r2SCAN+rVV10 gives the reaction Hf(NEtMe)4 → C12H31HfN4* + H* (by C-H scission; Hf(NEtMe)4 = tetrakis(ethylmethylamido)hafnium) at a full inhibitor layer of butanal (bound by butanal → C4H7O* + ½ H2; 4.0 per nm²), less one molecule per cell, on clean (110) surface of tungsten (simulation cell cross-section 1.48 nm²) a reacting C-H distance at the transition state of 1.71 Å, a reacting H-W distance at the transition state of 2.00 Å and a reacting C-W distance at the transition state of 3.23 Å.
r2SCAN+rVV10 gives the reaction RuCp2 → C10H9Ru* + H* (by C-H scission; RuCp2 = bis(cyclopentadienyl)ruthenium) at a full inhibitor layer of butanethiol (bound by BuSH → C4H9S* + ½ H2; 5.7 per nm²), less one molecule per cell, on clean (0001) surface of ruthenium (simulation cell cross-section 1.57 nm²) (remark: an unconfirmed saddle) a reacting C-H distance at the transition state of 1.62 Å, a reacting H-Ru distance at the transition state of 1.75 Å and a reacting C-Ru distance at the transition state of 2.12 Å.
r2SCAN+rVV10 predicts that the reaction Hf(NMe2)4 → C8H23HfN4* + H* (by C-H scission; Hf(NMe2)4 = tetrakis(dimethylamido)hafnium) at a full inhibitor layer of HCOOH (bound by HCOOH → CHO2* + ½ H2; 6.7 per nm²) on clean (111) surface of copper (simulation cell cross-section 1.48 nm²) (remark: an unconfirmed saddle; the inhibitors move aside, over an unknown barrier) has a reacting C-H distance at the transition state of 1.44 Å, a reacting H-Cu distance at the transition state of 1.81 Å and a reacting C-Cu distance at the transition state of 3.25 Å.